Computed values

C-on-O substitutional defect near the amorphous SiO$_2$/amorphous InGaZnO$_4$ heterointerface, 1.7 Å into the a-InGaZnO$_4$ from interface 1 by TASK (remark: one site in one model; one charge is only metastable; the glass itself may hold the carrier; includes a wider rearrangement of the stack; an unsure charge correction; its depth differs with its charge; the same calculation in HSE06 missed its lab check) → ε(+6/+5) − E$_{VBM}$, a-InGaZnO$_4$ 2.82 eV
an O vacancy with added N near the interface of amorphous Al2O3 on amorphous InGaZnO4, 2.5 Å into the amorphous InGaZnO4 from interface 2 by HSE06 (remark: one site in one model; one charge is only metastable; the glass itself may hold the carrier; the defect moves or rebonds away from this site; a nearby site is lower; a lower state of another sort isn't counted; includes a wider rearrangement of the stack; an unsure charge correction; this method missed its lab check) → ε(+4/+3) − E$_{VBM}$, a-InGaZnO$_4$ 2.93 eV
O_i near the a-HfO$_2$/a-InGaZnO$_4$ interface, 3.2 Å into the amorphous HfO2 from interface 2, bonded to 1 Hf + 1 O at charge +2, bonded to 1 Ga + 2 In + 1 Zn at charge -2 by HSE06 (remark: one site in one model; a metastable level; the glass itself may hold the carrier; the defect moves or rebonds away from this site; not converged with the cell's size; its depth differs with its charge; this method missed its lab check) → ε(-1/-2) − E$_{VBM}$, a-InGaZnO$_4$ 0.86 eV, thermodynamic transition level (-1/-2), energy below the conduction band minimum of amorphous InGaZnO$_4$ 1.76 eV, ε(-1/-2) − E$_{VBM}$, a-HfO$_2$ 0.36 eV, thermodynamic transition level (-1/-2), energy below the conduction band minimum of amorphous HfO$_2$ 5.19 eV